Simulation summary

According to optB88-vdW//rev-vdW-DF2, Ru(PF₃)₅* → Ru(PF₃)₄* + PF₃* on Ru(0001) with 1.9 PF₃/nm² preadsorbed (supercell area of 1.59 nm²) (remark: the same calculation in rev-vdW-DF2 missed its lab check on clean surfaces' barriers; the saddle is mainly another motion than the bond's breaking; further bonds break past the saddle) has an activation barrier from the adsorbed reactant of 0.32 eV.
According to rev-vdW-DF2, the bond-breaking step SiH(CH₃)₃* → Si(CH₃)₃* + H* on silicon-precovered iridium (111), 7.8 Si nm⁻² (supercell area of 1.03 nm²) (remark: this method missed its lab check on clean surfaces' barriers) has an activation barrier from the adsorbed reactant of 0.29 eV and an energy of the transition state relative to the gas-phase reactant of -0.11 eV.